Au4Ag in I4/m, #87; DFT (r2SCAN); incompressibility: 143 GPa
SnGaInO5 in P2/m, #10; DFT (r2SCAN); incompressibility: 157 GPa
Sc2La2BaO7 in P42/mnm, #136; DFT (r2SCAN); incompressibility: 142 GPa
AuPt2Ca2 in C2/c, #15; DFT (r2SCAN); incompressibility: 85 GPa
SrWF6 in P-1; r2SCAN+U; incompressibility: 31 GPa
Zn2Sr2As3 in C2/m, #12; DFT (r2SCAN); incompressibility: 55 GPa
skutterudite Ir2Sn3Te3; r2SCAN+rVV10; incompressibility: 98 GPa
InZn2Ca4 in R-3m, #166; DFT (r2SCAN); incompressibility: 27 GPa
Mg4In7Sn in P-1; DFT (r2SCAN); incompressibility: 46 GPa
ordered Sr0.5Ca0.5Ge in Pmc21, #26; DFT (r2SCAN); incompressibility: 46 GPa
Zn2CuIr in P4/mmm, #123; DFT (r2SCAN); incompressibility: 184 GPa
Zn2CuPt in I4/mmm, #139; DFT (r2SCAN); incompressibility: 164 GPa
Mg4P6N12Se in I-43m, #217; DFT (r2SCAN); incompressibility: 152 GPa
DyCu2Ge2 in I4/mmm; DFT (r2SCAN); incompressibility: 113 GPa
Mn2CuTe4 in Fd-3m, #227; r2SCAN+rVV10; incompressibility: 58 GPa
AlAg2 in Cm, #8; DFT (r2SCAN); incompressibility: 107 GPa
PtZnAl2 in Cmcm; DFT (r2SCAN); incompressibility: 105 GPa
CuMnO3 in P-1; r2SCAN+U; incompressibility: 177 GPa
In2LaGe in P4mm, #99; DFT (r2SCAN); incompressibility: 57 GPa
Nb2Sr3O7 in I4/mmm, #139; DFT (r2SCAN); incompressibility: 158 GPa
CuPd2Mg3 in Cmmm, #65; DFT (r2SCAN); incompressibility: 93 GPa
Hf2CuS4 in Fd-3m, #227; DFT (r2SCAN); incompressibility: 99 GPa
Mn6ZrSi6 in P6/mmm, #191; DFT (r2SCAN); incompressibility: 173 GPa
ScPd6Sb in P4/mmm; DFT (r2SCAN); incompressibility: 162 GPa